Simulation summary

HSE06 gives Ti$_2$LaNaO$_6$ (P4/mmm) a calculated smallest valence-to-conduction band gap at the same k-point of 3.618 eV. LDA gives GaScO$_3$ (P6$_3$/mmc) an enthalpy of formation of -2.8 eV atom⁻¹. PBEsol gives CoU$_2$S$_5$ (C2/c) (+4.5% biaxial strain parallel to (001)) an a of 14.75 Å, a cell length b of 6.026 Å, a length of lattice vector c of 6.684 Å, a ρ$_{calc}$ of 7.840 g/cc, a mean nearest-neighbour distance of 2.475 Å and a shortest bond length from S to its first coordination sphere of 2.368 Å. HSE06 gives BiLaBa$_2$O$_6$ (R$\bar{3}$) (remark: doubtful) a directional harmonic mean hole mass ⟨1/m$_h$*⟩⁻¹ of 1.103 m_e.